Simulation summary

At the r2SCAN level, an O atom (neighbours Ga at 1.86 Å (which has 4 O), Ga at 1.87 Å (4 O), Ga at 1.91 Å (4 O)) in amorphous gallium zinc oxide with an atomic Ga:Zn ratio of 2:1 (defect-free, melt-quenched sample 7) (remark: not checked against measurements; a learned potential made the glass) shows an initial-state O 1s binding-energy shift (relative to its element's mean in the defect-free film) of 0.36 eV. According to transition-state theory on rev-vdW-DF2//r2SCAN+rVV10, the reaction N-SiHCl2* + NH2 → N-SiHCl(NH2)* + Cl (ligand's substitution by a radical; following N-H* + SiHCl3 → N-SiHCl2* + HCl; the grafted Si is bonded to one NH of the surface) on β-Si3N4(0001) with 6.0 NH2 and 6.0 NH per nm² (1.50 nm² cell) (remark: not checked against measurements; a barrierless path may exist; a higher saddle may lie on the way; a lower path may exist; an electron probably moves on adsorption; the products lie above the transition state; the surface has already gained unpaired spins) has a log10 of the rate constant of crossing the barrier in s⁻¹ (from the adsorbed state, 100 °C) of -2.9, a log10 of the rate constant of crossing the barrier in s⁻¹ (from the adsorbed state, 200 °C) of 0.6, a log10 of the rate constant of crossing the barrier in s⁻¹ (from the adsorbed state, 300 °C) of 2.9 and a log10 of the rate constant of crossing the barrier in s⁻¹ (from the adsorbed state, 400 °C) of 4.5. According to HSE06, Ga on Zr's site next to Nb on Zr's site in monoclinic ZrO2 (P21/c) (in its lowest form at each charge) (remark: the supercell may bias an open shell's anisotropy; not checked against measurements) has a lowest principal value of the elastic dipole (positive if it expands the crystal) (charge -1, Fermi level at the valence band top) of -13.7 eV, a middle principal value of the elastic dipole (positive if it expands the crystal) (charge -1, Fermi level at the valence band top) of -4.8 eV and a highest principal value of the elastic dipole (positive if it expands the crystal) (charge -1, Fermi level at the valence band top) of -2.0 eV. At the ωB97X-D3(BJ) level, the vapor-phase conversion of WH2Cl3 and SiH4 into WH3Cl2 and SiH3Cl by exchange of ligands shows a W-H distance (new bond in the first product) of 1.68 Å, a W-H Mayer bond order (new bond in the first product) of 0.91, a Hirshfeld charge on the W in the first product of 0.41 e, a Si-Cl distance (new bond in the second product) of 2.05 Å, a Si-Cl Mayer bond order (new bond in the second product) of 1.13 and a Hirshfeld charge on the Si in the second product of 0.34 e.